With r²SCAN, we obtain for the (101) facet of Zr3Sb [I-4, no. 82] (Zr-terminated, with Zr and Sb beneath and, on the other side, Zr-terminated, with Sb beneath) an average surface energy of 1.62 J/m2 and an average isotropic surface stress (positive = tensile) of 1.0 N/m.
With r²SCAN, we obtain for the (10-10) facet of dhcp La (La-terminated, with 2 La beneath) an E_surf of 0.78 J/m2.